DFT results

Formula  Space group  Method  Remark  ω_max(Γ) [cm-1]
FeCo2Si6  P-3m1  PET-OMat-S (machine-learned potential)  without LO-TO splitting  356
Co2Cu3  Immm  MEAM (force field)  without LO-TO splitting  251
hexagonal PtScMgSi  P6_3mc  MACE-MPA-0 (machine-learned potential)  without LO-TO splitting  332
orthorhombic SnCuAg2  Pmn2_1  PET-OMat-S (machine-learned potential)  without LO-TO splitting  160